DFT results

* Ba7IrB6O18 in R-3, No. 148: r2SCAN meta-GGA vibrational free energy (50 K) 83 meV/atom, vibrational free energy (100 K) 80 meV/atom, vibrational free energy (200 K) 69 meV/atom, vibrational free energy (298 K) 50 meV/atom, vibrational free energy (600 K) -41 meV/atom, vibrational free energy (1000 K) -213 meV/atom